First-principles data

| Crystal | Case | Functional | Remark | Isotropic ⁷³Ge hyperfine constant [MHz] | ⁷³Ge dipolar hyperfine constant T (A∥ = a_iso + 2T) [MHz] |
|---|---|---|---|---|---|
| germanium-I | vacancy–Sb complex (V_Ge–Sb_Ge), at the measured lattice, charge 0, spin 1/2, about Cs symmetry, nucleus: Ge with 3 Ge at 2.47 to 2.57 Å, 3.64 Å from the atom with the most spin, mean of 2 alike | PBEsol on HSE06 geometries | another electronic state than HSE06's; the isotropic part lacks core polarization | -11.7 | -1.32 |
| zinc-blende SiGe | vanadium interstitial, an ordered alloy, charge 0, spin 1/2, about C3v symmetry, nucleus: Ge with 4 Si at 2.40 to 2.48 Å and 1 V at 2.78 Å, 2.78 Å from the atom with the most spin, mean of 3 alike | PBEsol on HSE06 geometries | the ground state is unsure; the isotropic part lacks core polarization | -0.46 | -2.93 |